| crystal | space group | case | method | remark | result |
|---|---|---|---|---|---|
| PtAgB | P-6m2 | periodic 2/2 multilayer | PET-OMat-S (machine-learned potential) | - | Hill shear modulus 28.29 GPa; polycrystalline Young's modulus (Hill) 79.97 GPa; maximum phonon frequency at Γ (simulation cell) 455.3 cm^-1; Poisson's ratio ν_H in the Hill approximation 0.413; longitudinal acoustic velocity (polycrystalline average) 3.878 km s⁻¹; polycrystalline transverse sound velocity 1.490 km s⁻¹ |
| Al2PdNiMg4 | P-6m2 | periodic 1/1 multilayer | r2SCAN meta-GGA | - | density 3.789 g/cm^3; average nearest-neighbor distance 2.644 Å; lattice parameter a 4.330 Å; c 8.537 Å; mean bond length at the Pd site for 11-fold coordination 2.790 Å; mean bond length at the Ni site for 11-fold coordination 2.750 Å |
| GaPdNiSrSi | P4/nmm | periodic 1/1 multilayer | HSE06 hybrid DFT | - | mean atomic volume 18.1 Å³/atom |
| HgCdSeS | R3m | periodic 1/1 multilayer | DFT-LDA | - | average DOS within approximately ±0.4 eV of the Fermi level 0.415 states/eV per atom |
| CdZnCa2P2 | Cm | periodic 1/1 multilayer | GGA-PBEsol | - | Hill shear modulus 30.96 GPa; polycrystalline Young's modulus (Hill) 79.25 GPa; maximum phonon frequency at Γ (simulation cell) 282.8 cm^-1; median photon energy hν for optical transitions 3.199 eV; Poisson's ratio ν_H in the Hill approximation 0.280; longitudinal acoustic velocity (polycrystalline average) 5.015 km s⁻¹ |
| AlSnGaNi2 | P2/c | periodic 2/2 multilayer | PET-OMat-S (machine-learned potential) | - | mean atomic volume 15.4 Å³/atom |
| Zn2AuPtLa | P4/nmm | - | mBEEF | doubtful: it includes the strain energy of another functional's geometry | formation energy -0.77 eV per atom |
| InSb2Se | - | sheet, two layers, parallel, Sb over Se | rVV10 | doubtful | work function 5.36 eV |
| RbKH2S2O6 | P1 | 1 + 1 superlattice | r2SCAN meta-GGA | - | mean atomic volume 14.2 Å³/atom |
| CuCo2Sn | P4/mmm | - | GGA-PBEsol | - | average DOS within approximately ±0.4 eV of the Fermi level 1.128 states/eV per atom; spin polarization P close to the Fermi level -52.66 %; Hill shear modulus 76.61 GPa; polycrystalline Young's modulus (Hill) 201.4 GPa; elastic stiffness coefficient c11 274.9 GPa; elastic stiffness coefficient c12 116.5 GPa |
| WC-type TaC | - | - | DFT-LDA | - | theoretical bandgap energy 0.00 eV |
| HgCdS2 | P4/mmm | periodic 1/1 multilayer | AM05 | - | average DOS within approximately ±0.4 eV of the Fermi level 0.246 states/eV per atom |
| Ga2AuCuTa8 | P42_12 | periodic 2/2 multilayer | r2SCAN meta-GGA | - | formation energy -0.13 eV per atom |
| CoFeZr4 | I422 | - | DFT-LDA | - | theoretical bandgap energy 0.00 eV |
| Ag6Cu4ScZr | Pmm2 | periodic 1/1 multilayer | r2SCAN meta-GGA | - | mean atomic volume 16.2 Å³/atom |
| Ga2TiCd | P4/mmm | - | HSE06 hybrid DFT | - | B_0 102 GPa |
| GaAlN2 | P3m1 | periodic 1/1 multilayer | HSE06 hybrid DFT | - | mean atomic volume 10.8 Å³/atom |
| Mn2WCrTi2 | P4mm | periodic 1/1 multilayer | r2SCAN meta-GGA | - | density 9.188 g/cm^3; average nearest-neighbor distance 2.523 Å; lattice parameter a 2.943 Å; c 9.210 Å; mean bond length at the W site for 14-fold coordination 2.799 Å; mean bond length at the Cr site for 14-fold coordination 2.720 Å |
| Ir4GaSn2Pb | P-6m2 | 2 + 2 superlattice | r2SCAN meta-GGA | - | average DOS within approximately ±0.4 eV of the Fermi level 0.442 states/eV per atom |
| CoRuIrMgC | Pmm2 | periodic 4/4 multilayer | GGA-PBEsol | - | density 10.62 g/cm^3; average nearest-neighbor distance 2.100 Å; lattice parameter a 3.753 Å; unit-cell parameter b 4.022 Å; c 16.10 Å; mean bond length at the Ru site for 2-fold coordination 2.001 Å |
| Ni2ZrHfSi2Ge2 | Pmm2 | periodic 1/1 multilayer | r2SCAN meta-GGA | - | theoretical bandgap energy 0.00 eV |
| Au3RhTi2 | P4mm | - | rMS-RPBEl | - | formation energy -0.61 eV per atom |
| Cu3FeSe2S2 | P-42m | 2 + 2 superlattice | r2SCAN meta-GGA | - | B_0 39 GPa |
| AgYMg2 | F-43m | - | r2SCAN meta-GGA | - | theoretical bandgap energy 0.00 eV |